1. reaction Rh(EtCp)(cod)* → Rh(cyclo[C(CHCH3)CHCHCHCH])(cod)* + H* on Rh(111) precovered with 7.6 O per nm², 1.57 nm² cell, cod: 1,5-cyclooctadiene: harmonic transition-state theory on optB88-vdW//rev-vdW-DF2 (remark: the same calculation in rev-vdW-DF2 missed its lab check on clean surfaces' barriers; the layer has a lower arrangement that the search missed; the layer rearranges into a higher form than its reference, and a lower one may exist; the search may have missed a lower arrangement of the layer; any barrier to entering the layer is left out; may be too fast, as any rise to the separated fragments isn't counted) log10 of the reactive sticking probability at 300 °C, assuming no blocking by the layer -0.3
2. ordered Hf0.5Zr0.5O2 [Pc], pair made of Mg at the Hf position and C at the O position, an ordered alloy, in its lowest form at each charge: DD-r2SCAN (remark: not checked against measurements) (2+/−) thermodynamic transition level above the valence band edge 3.98 eV, pressure coefficient of the energy separation from the VBM up to the (+2/-1) level 4 meV/GPa, pressure coefficient of the (+2/-1) transition level relative to the conduction band, as depth below the CBM 10 meV/GPa